Compound & Case & Functional & Remark & Equilibrium defect charge at E_F − E_V = 0, referenced to the 4H-SiC valence band [e] & q(E_F = E_C), 4H-SiC [e] \\
\hline
interstitial hydrogen near the 4H-SiC(1-100)/SiO2 interface & 2.3 Å into the amorphous SiO2 from interface 1, bonded to 1 O at charge +1, bonded to 1 O at charge -1 & TASK & one site in one model; shallow levels aren't counted; probably a metastable form; the H stays a proton, with its electrons on the stack's own atoms; its depth differs with its charge & 1 & -1 \\